Relaxed structures from a DFT study of Zn on Zr's site at the prismatic ⟨a⟩ edge dislocation in Zr (P63/mmc)

They can include metastable forms and reference structures, such as a clean host or a free molecule. Learned potentials proposed many of the starting structures, and made any amorphous part.

The defect in the dipole's cell (ZnZr647), relaxed in PBEsol with the first 414 atoms held:
648
Lattice="42.8226 0 0 1.4974 33.2304 0 0 0 10.2462" pbc="T T T"
Zr 25.672 1.623 0.001
Zr 22.397 1.718 0.001
Zr 38.797 1.658 0.001
Zr 19.105 1.843 0.001
Zr 42.098 1.768 0.001
Zr 2.595 1.905 0.001
Zr 5.899 1.98 0.001
Zr 9.207 1.999 0
Zr 12.515 1.992 0
Zr 15.815 1.95 0.001
Zr 27.325 4.314 0.002
Zr 30.59 4.271 0.002
Zr 33.858 4.281 0.002
Zr 37.131 4.336 0.002
Zr 24.057 4.397 0.002
Zr 40.414 4.427 0.001
Zr 20.778 4.509 0.001
Zr 0.894 4.551 0.001
Zr 17.471 4.646 0.001
Zr 4.231 4.682 0.001
Zr 7.544 4.727 0
Zr 10.853 4.735 0
Zr 14.162 4.714 0.001
Zr 28.981 7.032 0.002
Zr 32.212 7.011 0.002
Zr 35.45 7.041 0.002
Zr 25.745 7.098 0.002
Zr 38.702 7.116 0.001
Zr 22.488 7.199 0.002
Zr 41.988 7.227 0.001
Zr 19.185 7.325 0.002
Zr 2.51 7.369 0
Zr 5.886 7.537 -0.001
Zr 15.815 7.493 0.002
Zr 9.193 7.571 0
Zr 12.492 7.559 0
Zr 27.467 9.833 0.002
Zr 30.615 9.784 0.002
Zr 33.768 9.786 0.002
Zr 36.917 9.84 0.002
Zr 24.33 9.92 0.002
Zr 40.05 9.937 0.001
Zr 21.213 10.041 0.002
Zr 43.151 10.082 0
Zr 18.153 10.219 0.001
Zr 3.355 10.304 0
Zr 6.324 10.525 0
Zr 15.158 10.459 0
Zr 9.267 10.57 -0.001
Zr 12.204 10.558 0.001
Zr 22.896 12.801 0.002
Zr 1.659 13.036 0
Zr 19.847 12.976 0.001
Zr 4.687 13.236 0
Zr 16.818 13.181 0.001
Zr 7.727 13.33 0
Zr 10.751 13.344 0
Zr 13.777 13.309 0.001
Zr 21.46 15.733 0.001
Zr 18.414 15.911 0.001
Zr 3.085 15.954 0
Zr 15.351 16.044 0
Zr 6.154 16.076 0
Zr 9.221 16.135 0
Zr 12.281 16.124 0
Zr 19.999 18.65 0.001
Zr 4.565 18.797 0
Zr 16.923 18.771 0
Zr 7.654 18.88 0
Zr 10.747 18.906 0
Zr 13.839 18.861 0
Zr 18.519 21.497 0
Zr 6.061 21.604 0
Zr 12.302 21.647 0
Zr 15.416 21.59 0
Zr 9.18 21.653 0
Zr 20.145 24.205 0
Zr 4.434 24.31 0.001
Zr 17.028 24.303 0
Zr 7.579 24.374 0
Zr 10.735 24.395 0
Zr 13.888 24.37 0
Zr 18.805 26.991 0
Zr 5.873 27.066 0.001
Zr 9.109 27.109 0
Zr 12.341 27.111 0
Zr 15.57 27.069 0
Zr 20.538 29.638 0
Zr 4.163 29.723 0.001
Zr 17.263 29.738 0
Zr 7.441 29.791 0
Zr 10.717 29.817 0
Zr 13.992 29.8 0
Zr 22.217 32.285 0.001
Zr 2.478 32.367 0.001
Zr 18.929 32.405 0.001
Zr 5.774 32.464 0.001
Zr 9.064 32.509 0
Zr 12.359 32.514 0
Zr 15.648 32.483 0.001
Zr 24.01 0.812 2.562
Zr 20.722 0.927 2.562
Zr 40.465 0.885 2.563
Zr 0.959 1.019 2.562
Zr 17.437 1.04 2.562
Zr 4.252 1.104 2.562
Zr 7.548 1.144 2.562
Zr 10.858 1.146 2.562
Zr 14.158 1.115 2.562
Zr 28.945 3.427 2.563
Zr 32.221 3.416 2.563
Zr 35.497 3.45 2.563
Zr 25.674 3.481 2.563
Zr 38.778 3.525 2.563
Zr 22.4 3.577 2.563
Zr 42.074 3.641 2.563
Zr 19.111 3.702 2.562
Zr 2.565 3.772 2.562
Zr 5.868 3.815 2.562
Zr 9.192 3.811 2.562
Zr 12.52 3.81 2.562
Zr 15.829 3.793 2.562
Zr 30.59 6.118 2.563
Zr 33.822 6.127 2.563
Zr 24.126 6.227 2.563
Zr 27.36 6.154 2.563
Zr 37.06 6.177 2.563
Zr 20.871 6.325 2.563
Zr 40.314 6.259 2.563
Zr 0.78 6.364 2.562
Zr 4.149 6.444 2.561
Zr 7.514 6.436 2.561
Zr 10.855 6.436 2.562
Zr 14.204 6.439 2.563
Zr 17.565 6.43 2.563
Zr 32.183 8.837 2.564
Zr 25.886 8.916 2.563
Zr 29.029 8.854 2.564
Zr 35.339 8.866 2.564
Zr 38.481 8.937 2.563
Zr 22.765 9.011 2.563
Zr 41.598 9.038 2.562
Zr 19.672 9.122 2.563
Zr 1.852 9.156 2.561
Zr 7.788 9.242 2.561
Zr 10.742 9.245 2.56
Zr 13.693 9.245 2.559
Zr 4.849 9.253 2.56
Zr 16.643 9.253 2.563
Zr 27.494 11.63 2.563
Zr 24.39 11.719 2.563
Zr 39.957 11.738 2.563
Zr 21.299 11.835 2.563
Zr 43.042 11.869 2.562
Zr 3.256 12.031 2.561
Zr 18.245 11.991 2.562
Zr 6.252 12.135 2.561
Zr 9.245 12.12 2.561
Zr 12.247 12.128 2.562
Zr 15.234 12.129 2.562
Zr 22.905 14.56 2.562
Zr 19.847 14.716 2.562
Zr 1.649 14.751 2.562
Zr 4.686 14.91 2.562
Zr 16.806 14.877 2.562
Zr 7.721 14.977 2.562
Zr 10.741 14.984 2.562
Zr 13.764 14.97 2.562
Zr 21.44 17.472 2.562
Zr 18.396 17.64 2.562
Zr 3.083 17.668 2.562
Zr 6.146 17.778 2.561
Zr 9.209 17.829 2.561
Zr 12.265 17.821 2.561
Zr 15.333 17.754 2.562
Zr 20.008 20.408 2.561
Zr 16.929 20.532 2.562
Zr 4.534 20.555 2.562
Zr 7.631 20.631 2.562
Zr 13.832 20.615 2.561
Zr 10.731 20.654 2.562
Zr 18.584 23.295 2.561
Zr 6 23.404 2.562
Zr 12.303 23.443 2.561
Zr 15.45 23.387 2.561
Zr 9.15 23.45 2.561
Zr 20.449 26.014 2.561
Zr 4.234 26.131 2.562
Zr 17.187 26.119 2.561
Zr 7.483 26.199 2.562
Zr 10.718 26.221 2.562
Zr 13.95 26.192 2.561
Zr 22.161 28.705 2.562
Zr 2.528 28.824 2.562
Zr 18.88 28.819 2.561
Zr 5.808 28.908 2.562
Zr 15.611 28.906 2.561
Zr 9.079 28.956 2.562
Zr 12.346 28.957 2.561
Zr 23.836 31.37 2.562
Zr 20.542 31.496 2.562
Zr 43.67 31.486 2.562
Zr 4.143 31.59 2.562
Zr 17.265 31.596 2.562
Zr 7.425 31.656 2.562
Zr 10.708 31.683 2.562
Zr 13.991 31.662 2.562
Zr 25.672 1.623 5.125
Zr 22.397 1.718 5.124
Zr 38.797 1.658 5.125
Zr 19.105 1.843 5.124
Zr 42.098 1.768 5.124
Zr 2.595 1.905 5.124
Zr 5.899 1.98 5.124
Zr 9.207 1.999 5.123
Zr 12.515 1.992 5.123
Zr 15.815 1.95 5.124
Zr 27.325 4.314 5.125
Zr 30.59 4.271 5.125
Zr 33.857 4.28 5.125
Zr 37.131 4.336 5.125
Zr 24.057 4.397 5.125
Zr 40.414 4.427 5.124
Zr 20.778 4.509 5.124
Zr 0.894 4.551 5.124
Zr 17.471 4.646 5.124
Zr 4.231 4.682 5.124
Zr 7.544 4.728 5.123
Zr 10.853 4.735 5.123
Zr 14.162 4.714 5.124
Zr 28.981 7.032 5.125
Zr 32.212 7.011 5.125
Zr 35.45 7.041 5.125
Zr 25.745 7.098 5.125
Zr 38.702 7.116 5.125
Zr 22.489 7.199 5.125
Zr 41.988 7.227 5.124
Zr 19.185 7.325 5.125
Zr 2.51 7.369 5.123
Zr 5.886 7.537 5.122
Zr 15.815 7.493 5.125
Zr 9.193 7.571 5.123
Zr 12.492 7.559 5.123
Zr 27.467 9.833 5.125
Zr 30.615 9.784 5.125
Zr 33.768 9.786 5.125
Zr 36.917 9.84 5.125
Zr 24.33 9.92 5.125
Zr 40.05 9.937 5.124
Zr 21.213 10.041 5.125
Zr 43.151 10.082 5.123
Zr 18.153 10.219 5.124
Zr 3.355 10.304 5.123
Zr 6.324 10.525 5.123
Zr 15.158 10.459 5.123
Zr 9.267 10.57 5.123
Zr 12.204 10.558 5.124
Zr 22.896 12.801 5.125
Zr 1.659 13.036 5.123
Zr 19.847 12.975 5.125
Zr 4.687 13.236 5.123
Zr 16.818 13.181 5.124
Zr 7.727 13.33 5.123
Zr 10.75 13.344 5.123
Zr 13.776 13.309 5.124
Zr 21.46 15.733 5.124
Zr 18.414 15.911 5.124
Zr 3.085 15.954 5.123
Zr 15.351 16.044 5.124
Zr 6.154 16.076 5.123
Zr 9.221 16.135 5.123
Zr 12.281 16.124 5.123
Zr 19.999 18.65 5.124
Zr 4.565 18.797 5.123
Zr 16.923 18.771 5.124
Zr 7.654 18.88 5.123
Zr 10.747 18.906 5.123
Zr 13.839 18.861 5.123
Zr 18.519 21.497 5.123
Zr 6.061 21.604 5.123
Zr 12.302 21.647 5.123
Zr 15.416 21.59 5.123
Zr 9.18 21.653 5.123
Zr 20.145 24.205 5.123
Zr 4.434 24.31 5.124
Zr 17.028 24.303 5.123
Zr 7.579 24.374 5.123
Zr 10.735 24.395 5.123
Zr 13.888 24.37 5.123
Zr 18.805 26.991 5.123
Zr 5.873 27.066 5.124
Zr 9.109 27.109 5.123
Zr 12.341 27.111 5.123
Zr 15.57 27.069 5.123
Zr 20.538 29.638 5.123
Zr 4.163 29.723 5.124
Zr 17.263 29.738 5.123
Zr 7.441 29.791 5.123
Zr 10.717 29.817 5.123
Zr 13.992 29.8 5.123
Zr 22.217 32.285 5.124
Zr 2.478 32.367 5.124
Zr 18.929 32.405 5.124
Zr 5.774 32.464 5.124
Zr 9.064 32.509 5.124
Zr 12.359 32.514 5.123
Zr 15.648 32.483 5.124
Zr 24.01 0.812 7.685
Zr 20.722 0.927 7.685
Zr 40.465 0.885 7.686
Zr 0.959 1.019 7.685
Zr 17.437 1.04 7.685
Zr 4.252 1.104 7.685
Zr 7.547 1.144 7.685
Zr 10.857 1.146 7.685
Zr 14.158 1.115 7.685
Zr 28.945 3.427 7.686
Zr 32.221 3.416 7.686
Zr 35.497 3.45 7.686
Zr 25.674 3.481 7.686
Zr 38.778 3.526 7.686
Zr 22.4 3.577 7.686
Zr 42.074 3.641 7.686
Zr 19.111 3.702 7.685
Zr 2.565 3.772 7.686
Zr 5.868 3.815 7.685
Zr 9.192 3.811 7.685
Zr 12.52 3.81 7.685
Zr 15.829 3.793 7.685
Zr 30.59 6.118 7.686
Zr 33.822 6.127 7.686
Zr 24.126 6.227 7.686
Zr 27.36 6.154 7.686
Zr 37.06 6.177 7.686
Zr 20.871 6.325 7.686
Zr 40.314 6.259 7.686
Zr 0.78 6.364 7.685
Zr 4.149 6.444 7.684
Zr 7.513 6.436 7.684
Zr 10.855 6.436 7.685
Zr 14.203 6.439 7.686
Zr 17.565 6.43 7.686
Zr 32.183 8.837 7.687
Zr 25.886 8.916 7.686
Zr 29.029 8.854 7.687
Zr 35.339 8.866 7.687
Zr 38.481 8.937 7.686
Zr 22.765 9.011 7.686
Zr 41.598 9.038 7.685
Zr 19.672 9.122 7.686
Zr 1.852 9.156 7.684
Zr 7.788 9.242 7.684
Zr 10.742 9.245 7.683
Zr 13.693 9.245 7.682
Zr 4.849 9.253 7.683
Zr 16.643 9.253 7.686
Zr 27.495 11.63 7.686
Zr 24.39 11.719 7.686
Zr 39.957 11.738 7.686
Zr 21.299 11.835 7.686
Zr 43.042 11.869 7.685
Zr 3.256 12.031 7.684
Zr 18.245 11.991 7.685
Zr 6.252 12.135 7.684
Zr 9.245 12.12 7.684
Zr 12.247 12.129 7.685
Zr 15.234 12.129 7.685
Zr 22.905 14.56 7.686
Zr 19.847 14.716 7.685
Zr 1.649 14.751 7.685
Zr 4.686 14.91 7.685
Zr 16.806 14.877 7.685
Zr 7.721 14.977 7.685
Zr 10.741 14.984 7.685
Zr 13.764 14.969 7.685
Zr 21.44 17.472 7.685
Zr 18.396 17.64 7.685
Zr 3.083 17.668 7.685
Zr 6.146 17.778 7.684
Zr 9.209 17.829 7.684
Zr 12.265 17.821 7.684
Zr 15.333 17.754 7.685
Zr 20.008 20.408 7.684
Zr 16.929 20.532 7.684
Zr 4.534 20.555 7.685
Zr 7.631 20.631 7.685
Zr 13.832 20.615 7.684
Zr 10.731 20.654 7.685
Zr 18.584 23.295 7.684
Zr 6 23.404 7.685
Zr 12.303 23.443 7.684
Zr 15.45 23.387 7.684
Zr 9.15 23.45 7.684
Zr 20.449 26.014 7.684
Zr 4.234 26.131 7.685
Zr 17.187 26.119 7.684
Zr 7.483 26.199 7.685
Zr 10.719 26.221 7.684
Zr 13.95 26.192 7.684
Zr 22.161 28.705 7.685
Zr 2.528 28.824 7.685
Zr 18.88 28.819 7.685
Zr 5.808 28.908 7.685
Zr 15.611 28.906 7.684
Zr 9.079 28.956 7.684
Zr 12.346 28.957 7.685
Zr 23.836 31.37 7.685
Zr 20.542 31.496 7.685
Zr 43.67 31.486 7.686
Zr 4.143 31.59 7.685
Zr 17.265 31.596 7.685
Zr 7.425 31.656 7.685
Zr 10.708 31.683 7.685
Zr 13.991 31.662 7.685
Zr 32.23 1.546 0.001
Zr 28.948 1.56 0.001
Zr 35.511 1.582 0.001
Zr 29.076 12.612 0.001
Zr 32.176 12.576 0.002
Zr 35.278 12.609 0.002
Zr 25.978 12.684 0.001
Zr 38.372 12.697 0.002
Zr 41.448 12.828 0.001
Zr 33.694 15.401 0.002
Zr 27.569 15.463 0.004
Zr 24.505 15.571 0.002
Zr 39.822 15.583 0.004
Zr 42.861 15.77 0.002
Zr 29.131 18.239 0.003
Zr 32.167 18.249 0.007
Zr 26.092 18.337 0.001
Zr 35.168 18.257 0.008
Zr 38.224 18.324 0.005
Zr 23.053 18.493 0
Zr 41.255 18.509 0
Zr 1.487 18.679 0
Zr 30.649 21.061 0.001
Zr 36.647 21.054 -0.001
Zr 21.605 21.376 0.001
Zr 42.686 21.392 0.001
Zr 2.955 21.514 0.001
Zr 26.288 23.967 0.017
Zr 29.259 23.974 0.043
Zr 37.999 23.961 0.044
Zr 23.249 24.092 0.001
Zr 41.027 24.101 0.011
Zr 1.302 24.213 0.002
Zr 28.713 26.777 0.001
Zr 32.079 26.753 0.014
Zr 35.409 26.755 0.018
Zr 38.805 26.771 0
Zr 22.059 26.889 0.002
Zr 42.165 26.886 0.005
Zr 2.623 26.988 0.002
Zr 27.104 29.427 0.002
Zr 30.42 29.394 0.006
Zr 37.066 29.394 0.005
Zr 23.822 29.514 0
Zr 40.371 29.469 0.001
Zr 43.693 29.614 0.001
Zr 28.785 32.098 0.002
Zr 32.083 32.074 0
Zr 35.389 32.082 0.001
Zr 38.679 32.129 0.002
Zr 25.501 32.178 0.001
Zr 41.979 32.23 0.002
Zr 33.654 21.22 0.159
Zr 27.294 0.737 2.563
Zr 30.584 0.711 2.563
Zr 33.875 0.721 2.563
Zr 37.163 0.776 2.563
Zr 30.609 11.583 2.563
Zr 33.733 11.587 2.563
Zr 36.851 11.644 2.563
Zr 32.16 14.329 2.563
Zr 25.984 14.447 2.562
Zr 29.073 14.371 2.563
Zr 35.256 14.368 2.563
Zr 38.339 14.462 2.563
Zr 41.419 14.579 2.563
Zr 30.624 17.11 2.562
Zr 33.683 17.114 2.563
Zr 27.554 17.189 2.562
Zr 36.753 17.184 2.563
Zr 24.489 17.307 2.562
Zr 39.823 17.313 2.563
Zr 42.864 17.499 2.563
Zr 29.134 19.926 2.562
Zr 32.14 19.916 2.563
Zr 35.19 19.936 2.563
Zr 26.094 20.047 2.562
Zr 38.217 20.035 2.563
Zr 23.064 20.235 2.562
Zr 41.233 20.243 2.563
Zr 1.453 20.434 2.563
Zr 30.864 22.671 2.562
Zr 36.425 22.713 2.564
Zr 27.822 22.77 2.563
Zn 33.645 22.772 2.565
Zr 24.783 22.981 2.562
Zr 39.487 22.965 2.564
Zr 21.708 23.168 2.561
Zr 42.554 23.18 2.563
Zr 2.855 23.315 2.563
Zr 33.717 25.594 2.563
Zr 27.096 25.741 2.561
Zr 30.402 25.687 2.563
Zr 37.069 25.714 2.565
Zr 23.752 25.884 2.561
Zr 40.441 25.897 2.564
Zr 43.777 26.025 2.563
Zr 28.769 28.518 2.562
Zr 32.105 28.48 2.564
Zr 35.374 28.493 2.563
Zr 25.461 28.576 2.562
Zr 38.711 28.56 2.563
Zr 42.053 28.711 2.563
Zr 30.435 31.227 2.563
Zr 33.734 31.222 2.563
Zr 37.034 31.246 2.563
Zr 27.125 31.274 2.562
Zr 40.344 31.345 2.562
Zr 33.655 21.217 4.969
Zr 32.23 1.546 5.126
Zr 28.947 1.56 5.125
Zr 35.511 1.581 5.125
Zr 29.076 12.612 5.125
Zr 32.176 12.576 5.124
Zr 35.278 12.609 5.124
Zr 25.978 12.684 5.125
Zr 38.372 12.697 5.125
Zr 41.448 12.828 5.124
Zr 30.643 15.412 5.128
Zr 33.694 15.401 5.124
Zr 27.569 15.463 5.122
Zr 36.755 15.473 5.128
Zr 24.505 15.571 5.123
Zr 39.823 15.583 5.123
Zr 42.861 15.77 5.123
Zr 29.131 18.239 5.122
Zr 32.168 18.249 5.118
Zr 26.092 18.336 5.124
Zr 35.169 18.256 5.118
Zr 38.224 18.324 5.121
Zr 23.053 18.493 5.125
Zr 41.255 18.509 5.127
Zr 1.487 18.679 5.125
Zr 27.666 21.086 5.128
Zr 30.649 21.06 5.123
Zr 36.648 21.054 5.128
Zr 24.657 21.223 5.129
Zr 39.644 21.222 5.137
Zr 21.605 21.376 5.122
Zr 42.686 21.392 5.126
Zr 2.955 21.514 5.124
Zr 26.288 23.968 5.107
Zr 29.26 23.975 5.086
Zr 38.001 23.961 5.087
Zr 23.249 24.092 5.122
Zr 41.028 24.101 5.117
Zr 1.303 24.213 5.124
Zr 25.358 26.788 5.125
Zr 28.711 26.777 5.122
Zr 32.078 26.753 5.112
Zr 35.408 26.757 5.109
Zr 38.803 26.772 5.128
Zr 22.059 26.889 5.122
Zr 42.165 26.886 5.121
Zr 2.624 26.988 5.122
Zr 27.103 29.427 5.123
Zr 30.42 29.394 5.12
Zr 33.746 29.406 5.132
Zr 37.066 29.394 5.122
Zr 23.822 29.514 5.125
Zr 40.371 29.469 5.124
Zr 43.693 29.614 5.124
Zr 28.785 32.099 5.124
Zr 32.083 32.074 5.126
Zr 35.389 32.082 5.125
Zr 38.679 32.129 5.124
Zr 25.501 32.178 5.124
Zr 41.979 32.229 5.124
Zr 32.161 23.955 5.155
Zr 35.118 23.965 5.178
Zr 27.293 0.734 7.686
Zr 30.581 0.708 7.686
Zr 33.877 0.718 7.686
Zr 37.164 0.775 7.686
Zr 30.608 11.582 7.686
Zr 33.733 11.584 7.686
Zr 36.852 11.642 7.686
Zr 32.159 14.328 7.686
Zr 25.983 14.448 7.685
Zr 29.068 14.371 7.686
Zr 35.258 14.366 7.686
Zr 38.342 14.461 7.687
Zr 41.42 14.579 7.686
Zr 30.63 17.126 7.685
Zr 33.683 17.109 7.686
Zr 27.556 17.177 7.686
Zr 36.745 17.194 7.686
Zr 24.49 17.303 7.685
Zr 39.818 17.302 7.686
Zr 42.863 17.494 7.686
Zr 29.14 19.921 7.685
Zr 32.194 19.907 7.685
Zr 35.133 19.917 7.686
Zr 26.092 20.038 7.685
Zr 38.207 20.019 7.686
Zr 23.06 20.239 7.684
Zr 41.239 20.241 7.686
Zr 1.454 20.436 7.686
Zr 30.693 22.662 7.685
Zr 33.634 22.651 7.686
Zr 36.584 22.703 7.686
Zr 27.767 22.769 7.686
Zr 24.782 23.004 7.684
Zr 39.516 23.005 7.687
Zr 21.708 23.167 7.684
Zr 42.559 23.188 7.687
Zr 2.857 23.315 7.686
Zr 30.433 25.648 7.686
Zr 27.103 25.725 7.684
Zr 33.731 25.661 7.686
Zr 37.042 25.673 7.686
Zr 23.741 25.892 7.684
Zr 40.475 25.903 7.686
Zr 43.785 26.031 7.686
Zr 28.771 28.501 7.686
Zr 32.073 28.47 7.686
Zr 35.405 28.48 7.687
Zr 25.466 28.569 7.685
Zr 38.715 28.553 7.686
Zr 42.056 28.708 7.686
Zr 30.427 31.218 7.686
Zr 33.735 31.222 7.686
Zr 37.04 31.242 7.686
Zr 27.126 31.269 7.686
Zr 40.345 31.343 7.686
Zr 30.643 15.412 10.243
Zr 36.754 15.473 10.245
Zr 27.666 21.086 10.243
Zr 24.657 21.222 10.241
Zr 39.643 21.222 10.236
Zr 32.16 23.956 10.22
Zr 35.117 23.962 10.193
Zr 25.358 26.788 10.245
Zr 33.746 29.405 10.241
